Computed values

Q: What does rev-vdW-DF2 give for Al(CH₃)₃ adsorbed on Mo(110) already carrying 5.3 I adatoms per square nanometre (surface cell area 1.12 nm²)?
A: The maximum Al-C bond length within the adsorbate is 1.98 angstrom.